Compound	Space group	Case	Functional	Remark	Result
α-Al2O3	-	interstitial Pt (Pt_i), charge +1, spin 1/2, about C1 symmetry, nucleus: O with 4 Al at 1.91 to 2.06 Å and 1 Pt at 2.23 Å, 2.23 Å from the atom with the most spin	DD-PBE0 on HSE06 geometries	-	¹⁷O isotropic hyperfine coupling constant -66.3 MHz; electron–nuclear dipolar coupling constant T for ¹⁷O (A∥ = A_iso + 2T) -13.9 MHz; quadrupolar coupling constant χ of oxygen-17 2.34 MHz; Voronoi spin population of the atom 0.083 electrons
monoclinic HfO2	-	S–Nb defect pair (S_O–Nb_Hf), charge 0, spin 1/2, on the O site with 3 Hf at a mean 2.08 Å, about C1 symmetry, nucleus: O with 1 Nb at 2.11 Å and 3 Hf at 2.15 to 2.24 Å, 2.11 Å from the atom with the most spin, the lower in isotropic coupling's size of 2 such	PBEsol on HSE06 geometries	-	¹⁷O isotropic hyperfine coupling constant 0.19 MHz; electron–nuclear dipolar coupling constant T for ¹⁷O (A∥ = A_iso + 2T) -3.01 MHz; quadrupolar coupling constant χ of oxygen-17 1.02 MHz; Voronoi spin population of the atom 0.025 electrons
HfZrO4	Pc	Y on Zr's site, polar orthorhombic phase, Hf and Zr in alternate (001) planes, charge 0, spin 1/2, about C1 symmetry, nucleus: O with 2 Hf at 2.05 to 2.28 Å and 1 Zr at 2.18 Å, 2.39 Å from the atom with the most spin	PBEsol on HSE06 geometries	a lower, rearranged state exists	¹⁷O isotropic hyperfine coupling constant -20.7 MHz; electron–nuclear dipolar coupling constant T for ¹⁷O (A∥ = A_iso + 2T) -41.8 MHz; quadrupolar coupling constant χ of oxygen-17 -3.93 MHz; Voronoi spin population of the atom 0.271 electrons
α-quartz SiO2	P3221	Al on Si's site next to S on O's site, charge 0, spin 1/2, about C1 symmetry, nucleus: O with 1 Si at 1.59 Å and 1 Al at 1.71 Å, 2.85 Å from the atom with the most spin	r²SCAN on HSE06 geometries	in a test radical the isotropic part was over 25% off the all-electron value	¹⁷O isotropic hyperfine coupling constant -16.5 MHz; electron–nuclear dipolar coupling constant T for ¹⁷O (A∥ = A_iso + 2T) -10.1 MHz
tetragonal TiSrO3	-	substitutional Re impurity at the Ti site (Re_Ti), charge +2, spin 1/2, about C1 symmetry, nucleus: O with 1 Re at 1.85 Å, 1 Ti at 2.16 Å and 2 Sr at 2.71 to 2.75 Å, 1.85 Å from the atom with the most spin	DD-PBE0 on HSE06 geometries	some of the distortion may be the host's own	¹⁷O isotropic hyperfine coupling constant 1.46 MHz; electron–nuclear dipolar coupling constant T for ¹⁷O (A∥ = A_iso + 2T) -1.62 MHz; quadrupolar coupling constant χ of oxygen-17 -0.87 MHz; Voronoi spin population of the atom -0.014 electrons
monoclinic ZrO2	P21/c	Sc–N defect pair (Sc_Zr–N_O), charge -1, spin 1/2, on the O site with 4 Zr at a mean 2.21 Å, about C1 symmetry, nucleus: O with 3 Zr at 2.13 to 2.25 Å and 1 Sc at 2.20 Å, 2.75 Å from the atom with the most spin	r²SCAN on HSE06 geometries	this charge is never the stable one; in a test radical the isotropic part was over 25% off the all-electron value	¹⁷O isotropic hyperfine coupling constant -11.1 MHz; electron–nuclear dipolar coupling constant T for ¹⁷O (A∥ = A_iso + 2T) -5.65 MHz
rock-salt MgO	-	vacancy–Ti defect pair (V_O–Ti_Mg), charge -1, spin 3/2, about C4v symmetry, nucleus: O with 5 Mg at 2.07 to 2.09 Å and 1 Ti at 2.36 Å, 2.36 Å from the atom with the most spin	PBEsol on HSE06 geometries	not a gapped ground state in this method	¹⁷O isotropic hyperfine coupling constant -0.03 MHz; electron–nuclear dipolar coupling constant T for ¹⁷O (A∥ = A_iso + 2T) 0.24 MHz; quadrupolar coupling constant χ of oxygen-17 -0.34 MHz; Voronoi spin population of the atom 0.023 electrons
bixbyite In2O3	-	F–C defect pair (F_O–C_O), charge 0, spin 1/2, about C1 symmetry, nucleus: O with 4 In at 2.13 to 2.22 Å, 3.42 Å from the atom with the most spin	r²SCAN on HSE06 geometries	this charge is never the stable one; in a test radical the isotropic part was over 25% off the all-electron value	¹⁷O isotropic hyperfine coupling constant -11.0 MHz; electron–nuclear dipolar coupling constant T for ¹⁷O (A∥ = A_iso + 2T) -5.32 MHz